{"formula": "amorphous SiO2 with 4.1 OH/nm²", "case": "band of the O-H stretch of hydrogen-bonded OH bonded to Si (the 2nd highest in wavenumber of 3 such; one mode per cell) at the reacting site before the step O-H* + O-Hf(C5H5)(NMe2)2* → (O)2Hf(C5H5)(NMe2)* + HNMe2 (earlier: HfCp(NMe2)3 binds at O-H and loses NMe2 as HNMe2), cell area 1.5 nm²", "xc": "rev-vdW-DF2", "remark": "one small patch, and a learned potential made the glass", "average bond length for the stretching mode [angstrom]": 0.992}